Q: What does HSE06 give for a H interstitial defect (Hᵢ) in KZn₄P₃ in R3̄m, #166?
A: The E(+/−) - E_VBM is 0.87 eV and the E_CBM - E(+/−) is 0.33 eV.

Task: estimate the PBE0 result for the complex formed by O-site C and Ga-site Si (C(O)–Si(Ga)) in beta-gallium(III) oxide (remark: C_O–Si_Ga(+5) may not be converged).
Answer: E(5+/+) - E_VBM 2.50 eV

Q: What does DD-RSH-CAM give for a F interstitial (Fᵢ) in silver hexafluoroantimonate(V) (AgSbF₆) in Ia3̄, #206 (remark: further charges may be stable; From another starting structure this defect rearranged the whole cell, so a lower form exists, its energies are upper limits, and its levels may be wrong)?
A: The E(0/−) - E_VBM is 2.78 eV and the E_CBM - E(0/−) is 4.55 eV.

Q: What does HSE06 give for substitutional Nd on the Sn site in SnS2 (tin(IV) sulfide) in Fd-3m (remark: 4f levels left out)?
A: The E(+/−) - E_VBM is 0.60 eV and the E_CBM - E(+/−) is 1.47 eV.

Task: estimate the HSE06 result for F on Se's site in Sc2Se2S in C2/m.
Answer: E(+/0) - E_VBM 1.52 eV and E_CBM - E(+/0) 0.01 eV

Task: estimate the HSE06 result for O-site F (F(O)) in Ba₃Bi₂(PO₄)₄ in C2/c, #15 (at (0.07, 0.09, 0.05), Wyckoff 8f).
Answer: E(+/−) - E_VBM 4.06 eV and E_CBM - E(+/−) 1.48 eV

Task: estimate the r²SCAN with HSE06 band edges result for Mg-site Al (Al(Mg)) in MgZn₄S₅ in P3m1, #156 (1a (0, 0, 0.2)).
Answer: E(+/0) - E_VBM 3.40 eV and E_CBM - E(+/0) 0.05 eV

Task: estimate the HSE06 result for Br-site O (O(Br)) in Hg₂As₃Br in C2/c, #15.
Answer: E(+/−) - E_VBM 1.25 eV and E_CBM - E(+/−) 0.21 eV

Q: What does r²SCAN with HSE06 band edges give for As-site O (O(As)) in chalcopyrite zinc germanium arsenide?
A: The E(0/−) - E_VBM is 0.45 eV and the E_CBM - E(0/−) is 0.58 eV.

Q: What does r²SCAN+rVV10 with HSE06 band edges give for a Ba-site vacancy (V(Ba)) in Ba₃S₄I₂ in C2/c, #15 (on the 4e position, fractional coordinates 0, 0.18, 0.25) (remark: further charges may be stable)?
A: The E(+/0) - E_VBM is 0.37 eV, the E_CBM - E(+/0) is 2.88 eV, the E(0/−) - E_VBM is 0.75 eV, the E_CBM - E(0/−) is 2.51 eV, the E(−/2−) - E_VBM is 1.20 eV and the E_CBM - E(−/2−) is 2.05 eV.

Q: What does HSE06 give for the complex formed by As-site O and a H interstitial defect (O(As)–Hᵢ) in zincblende gallium(III) arsenide?
A: The E(2+/0) - E_VBM is 0.38 eV and the E_CBM - E(2+/0) is 0.96 eV.

Task: estimate the HSE06 result for a Na interstitial (Naᵢ) in K₂Na₄Be₂O₅ in P4₂/mnm, #136.
Answer: E(+/0) - E_VBM 4.00 eV and E_CBM - E(+/0) 0.14 eV

Task: estimate the DD-RSH-CAM result for O-site N (N(O)) in barium magnesium niobate (Ba₃MgNb₂O₉) in P3̄m1, #164 (on the 3e position, fractional coordinates 0.5, 0, 0).
Answer: E(3+/2+) - E_VBM 0.82 eV, E_CBM - E(3+/2+) 4.56 eV, E(0/−) - E_VBM 2.61 eV and E_CBM - E(0/−) 2.77 eV

Q: What does r²SCAN with HSE06 band edges give for S-site F (F(S)) in KBi₂CuS₄ in Cmc2₁, #36 (4a (0, 0.43, 0.01))?
A: The E(+/3−) - E_VBM is 1.31 eV and the E_CBM - E(+/3−) is 0.19 eV.

Task: estimate the HSE06 result for Ba-site La (La(Ba)) in CaAl2Si2-type BaCd₂As₂ in P3̄m1, #164.
Answer: E(+/0) - E_VBM 0.98 eV and E_CBM - E(+/0) 0.00 eV

Q: What does HSE06 give for a Se interstitial (Seᵢ) in orthorhombic antimony triselenide?
A: The E(0/2−) - E_VBM is 0.95 eV and the E_CBM - E(0/2−) is 0.45 eV.